Computed values

DFT-LDA gives tetragonal Sr2ZrSnO6 in I4/m, no. 87 (under uniaxial strain of +0.8% in the [001] direction) a total energy per atom referenced to zero strain of 0.788 meV/atom and a σ_uniaxial (tensile > 0) of 2.340 GPa.
PET-OMAD-S+D3(BJ) (machine-learned potential) gives willemite-II Si3N4 (+2% biaxial strain parallel to (001)) a total energy per atom referenced to zero strain of 8.337 meV/atom and an average in-plane stress (tensile positive) of 6.908 GPa.
PET-OMat-S (machine-learned potential) gives monoclinic ordered PtGe0.125Si0.875 in Pm, no. 6 (-2.25% biaxial strain parallel to (010)) a total energy per atom referenced to zero strain of 9.917 meV/atom and an average in-plane stress (tensile positive) of -4.670 GPa.
PET-OMAD-S (machine-learned potential) gives cubic Sc2O3 in Ia-3, no. 206 (shear strain of +1.12% between the [001] and [110] directions) a total energy per atom referenced to zero strain of 0.393 meV/atom and a shear stress τ of 0.958 GPa.
MACE-MPA-0 (machine-learned potential) predicts that NaNbN2 in R-3m (-1% uniaxial strain along [1-100]) has a total energy per atom referenced to zero strain of 1.167 meV/atom and a σ_uniaxial (tensile > 0) of -3.054 GPa.
SevenNet-l3i5 (machine-learned potential) gives cubic ordered Al0.75Ga0.25As in P-43m, no. 215 (+3% biaxial strain parallel to (111)) a total energy per atom referenced to zero strain of 16.43 meV/atom and an average in-plane stress (tensile positive) of 3.580 GPa.
DFT-LDA gives monoclinic Sn3Ge5Se7Te in Pm, no. 6 (shear strain of +5.4% between the [100] and [010] directions) a total energy per atom referenced to zero strain of 9.834 meV/atom and a shear stress τ of 2.424 GPa.
rigid-ion Morse (force field) gives brookite TiO2 (under biaxial strain of +1.6% in the (010) plane, other dimensions fixed) a total energy per atom referenced to zero strain of 8.073 meV/atom and an average in-plane stress (tensile positive) of 7.217 GPa.
PET-MAD-S 1.6 (machine-learned potential) gives rhombohedral Ga2Al5P2As5 in R3m, no. 160 (under uniaxial strain of -1.5% in the [1-100] direction) a total energy per atom referenced to zero strain of 1.724 meV/atom and a σ_uniaxial (tensile > 0) of -1.658 GPa.
MACE-MPA-0 (machine-learned potential) gives monoclinic SnGe3HfSiN8 in Pm, no. 6 (+1.5% uniaxial deformation along [100], cell otherwise fixed) a total energy per atom referenced to zero strain of 1.311 meV/atom and a σ_uniaxial (tensile > 0) of 2.110 GPa.
DFT (PBE) gives zinc-blende InP in F-43m (+2.4% shear strain between [110] and [001]) a total energy per atom referenced to zero strain of 1.978 meV/atom and a shear stress τ of 1.000 GPa.
MACE-MPA-0 (machine-learned potential) gives Ni2GeSi in P21/m (+0.8% biaxial strain in the (100) plane) a total energy per atom referenced to zero strain of 0.851 meV/atom and an average in-plane stress (tensile positive) of 1.319 GPa.